Calculated properties

compound & case & functional & remark & E$_{seg}$ relative to an interstitial site in bulk Mo (negative if bound) [eV] \\
\hline
boron at the Σ5 (310)[001] symmetric tilt grain boundary in bcc molybdenum & most stable interstitial site, solute coverage of 1 atom per 0.78 nm² & r2SCAN meta-GGA & this method missed its lab check & -3.37 \\